First-principles data

[PBEsol+SOC] Rb2Po (I4/mmm): calculated band gap = 0.90 eV
[r2SCAN+D3(BJ)] C2F4 (tetrafluoroethylene) (P21/c), at 4 GPa (remark: doubtful: two programs disagree under rVV10): calculated band gap = 5.74 eV
[TPSSh] MgZnSeTe (Cc): calculated band gap = 2.66 eV
[HSE06] In4NAs2Sb (P3m1): calculated band gap = 0.00 eV